According to r2SCAN meta-GGA, the (10$\bar{1}$0) facet of Au$_5$Ag in P$\bar{6}$2m (17.2 Å thin film) has a D(E) averaged from about 0.2 eV below to about 0.2 eV above E$_F$ of 0.275 states/eV per atom.
According to DFT-LDA, TiTaWAl in P4mm has a D(E) averaged from about 0.2 eV below to about 0.2 eV above E$_F$ of 0.574 states/eV per atom and an average Fermi velocity of 2.879 10⁵ m/s.
At the DFT (PBEsol) level, the (110) facet of Sr$_3$Au$_2$Sn in P4/mmm (10.7 Å thin film) shows a D(E) averaged from about 0.2 eV below to about 0.2 eV above E$_F$ of 0.552 states/eV per atom.
According to r2SCAN meta-GGA, the (0001) surface of Zr3In in P63/mmc (10.3 Å film) has a D(E) averaged from about 0.2 eV below to about 0.2 eV above E$_F$ of 1.429 states/eV per atom.
At the HSE06 hybrid DFT level, Nb$_2$TiMoC$_4$ in I$\bar{4}$m2 shows a D(E) averaged from about 0.2 eV below to about 0.2 eV above E$_F$ of 0.324 states/eV per atom.
According to HSE06 hybrid DFT, the (110) facet of CaLa$_2$Zn in P4mm (5.2 Å thin film) has a D(E) averaged from about 0.2 eV below to about 0.2 eV above E$_F$ of 0.889 states/eV per atom.
At the optPBE-vdW level, the (11$\bar{2}$0) facet of MgSc$_4$PdCu$_2$ in R$\bar{3}$m (11.7 Å thin film) shows a D(E) averaged from about 0.2 eV below to about 0.2 eV above E$_F$ of 0.964 states/eV per atom.
At the HSE03 level, the (100) facet of NbRu$_3$ in I4/mmm (7.7 Å thin film) shows a D(E) averaged from about 0.2 eV below to about 0.2 eV above E$_F$ of 0.851 states/eV per atom.